crystal	space group	system	theory	remark	hafnium-177 hyperfine interaction tensor eigenvalue closest to zero [MHz]	¹⁷⁷Hf principal hyperfine coupling constant (middle by magnitude) [MHz]	¹⁷⁷Hf principal hyperfine coupling constant (largest in magnitude) [MHz]
wurtzite AlN	P63mc	B on Al's site next to Hf on Al's site, charge 0, spin 1/2, about C1 symmetry, nucleus: Hf with 5 N at 2.06 to 2.82 Å, part of the defect and with the most spin	hybrid DFT (HSE06)	hardly checked against measurements for such a metal; the orbital term is left out, and may be large; the isotropic part lacks core polarization	45.3	47.0	80.1